{"compound": "Sr3SSe2", "space_group": "Immm, orthorhombic", "method": "LDA+SOC", "remark": "doubtful: it includes the strain energy of another functional's geometry", "heat of formation [eV per atom]": -2.2}
{"compound": "AgTlInAlF6", "space_group": "F-43m, cubic", "method": "PBEsol", "heat of formation [eV per atom]": -2.2}
{"compound": "YHfAl", "space_group": "P4/nmm, tetragonal", "method": "r2SCAN+SOC", "heat of formation [eV per atom]": -0.3}
{"compound": "ZrPdAg2", "space_group": "I4/mmm", "method": "HSE06", "heat of formation [eV per atom]": -0.3}
{"compound": "Ta2NbV3C3", "space_group": "P3m1, trigonal", "method": "mBEEF", "remark": "doubtful: it includes the strain energy of another functional's geometry", "heat of formation [eV per atom]": -0.5}
{"compound": "HfSn2", "space_group": "I4/mmm", "method": "r2SCAN+rVV10+SOC", "heat of formation [eV per atom]": -0.2}
{"compound": "Al7P4Sb2As", "space_group": "P1", "method": "PBEsol", "heat of formation [eV per atom]": -0.4}
{"compound": "CuZn2GaS4", "space_group": "I-42m, tetragonal", "method": "r2SCAN+D3(BJ)", "heat of formation [eV per atom]": -0.9}